Calculations on a P-on-C substitution in ZrHf₄C₄ in I4/m, #87 (1 out of 16) with PET-OMat-S (machine-learned potential) yield a substitution energy of 0.5 eV.

Calculations on Au substituting for Ag in Hf3Mn2Ag in P4/mmm (1 in 4) with PET-OMat-S (machine-learned potential) yield a substitution energy of -1.0 eV.

With PET-MAD-S 1.6 (machine-learned potential), we obtain for La substituting for Sr in SrPtPd2As in C2/m (1 in 6) a substitution energy of -1.1 eV.

With PBEsol+D3, we obtain for a Cl-on-Se substitution (3-fold site) in Ga₂Se₃ in I4₁md, #109 (1 out of 24) (remark: doubtful: it includes the strain energy of another functional's geometry) a substitution energy of 0.6 eV.

With PET-OMat-S (machine-learned potential), we obtain for a Ta-on-Ti substitution (site 2 of 2) in Rh₃Ir₃Ti₂ in P6̄m2, #187 (1 out of 6) a substitution energy of 0.0 eV.

With N12, we obtain for an Au-on-Pt substitution (8-fold site) in Pt₃YAs in I4mm, #107 (1 out of 15) (remark: doubtful: it includes the strain energy of another functional's geometry) a substitution energy of 1.0 eV.

With DFT (LDA), we obtain for an In-on-Hg substitution (site 3 of 3) in Hg₃SSe₂ in Cc, #9 (1 out of 18) (remark: doubtful) a substitution energy of -0.4 eV.

With DFT-PBEsol, we obtain for a Bi-on-Sb substitution in LaBaSb in I4/mmm, #139 (1 out of 10) a substitution energy of 0.3 eV.

Calculations on Sc substituting for Ti in Ti2NbAl9 in I4/mmm (1 in 8) with DFT-r2SCAN yield a substitution energy of 0.4 eV.

Calculations on an Al-on-Mg substitution in IrRuTaMg in F4̄3m, #216 (1 out of 8) with BLYP (remark: doubtful: it includes the strain energy of another functional's geometry) yield a substitution energy of -0.4 eV.

Calculations on a Si-on-Sn substitution in SnS₂ in I4₁/amd, #141 (1 out of 8) with DFT-r2SCAN yield a substitution energy of 0.0 eV.

Calculations on a Pt-on-In substitution in rock-salt InP (1 out of 16) with DFT-PBEsol yield a substitution energy of -1.1 eV.

With PET-OMAD-S (machine-learned potential), we obtain for Zn substituting for Cu in ZrRh2Cu in P4/mmm (1 in 8) a substitution energy of -0.5 eV.

Calculations on a Ga-on-Al substitution in AlPd₉Ti₂ in P4/mmm, #123 (1 out of 4) with r2SCAN+SOC (remark: doubtful: it includes the strain energy of another functional's geometry) yield a substitution energy of 0.6 eV.

Calculations on Sn substituting for Ga (site 1 of 3) in InGa5P4As2 in C222 (1 in 10) with vdW-DF2 (remark: doubtful: it includes the strain energy of another functional's geometry) yield a substitution energy of 1.4 eV.

Calculations on a Ga-on-Hg substitution in HgCd₂MgTe₄ in I4̄2m, #121 (1 out of 4) with MS0 (remark: doubtful: it includes the strain energy of another functional's geometry) yield a substitution energy of 0.5 eV.